DFT results

We ran RPBE//r²SCAN+rVV10 on the reaction Zr* + 4 F* + 3 SiI4(g) → Zr vacancy + ZrFI3(g) + 3 SiFI3(g) at a top Zr atom (originally bonded to 6 F) on β-ZrF4(-111) (1.80 nm² cell) (remark: r2SCAN+rVV10 missed its lab check on which materials etch) and found that its overall energy of reaction per atom etched is 0.14 eV. We ran r²SCAN+rVV10 on the reaction Sr* + 2 F* + 2 Hacnac(g) → Sr vacancy + Sr(acnac)2(g) + 2 HF(g) (acnac = 4-iminopent-2-en-2-olate) at a top Sr atom (originally bonded to 7 F) on (111) SrF₂ surface (lateral cell area of 1.29 nm²) (remark: this method missed its lab check on which materials etch) and found that its overall energy of reaction per atom etched is 6.74 eV.